r²SCAN+rVV10 gives the reaction Hf(MeCp)2Me(OMe) → HfC13H17O(Cl)* + CH3* (in which the surface's Si-Cl bond parts, with what it took from the surface in brackets; Hf(MeCp)2Me(OMe) = methoxo(methyl)bis(methylcyclopentadienyl)hafnium) on Si(100)-(2×1):Cl with one Cl per dimer atom (1.18 nm² cell) (remark: a product has no bond to the surface, and might desorb) a length of the new C-Si bond in the product of 1.87 Å.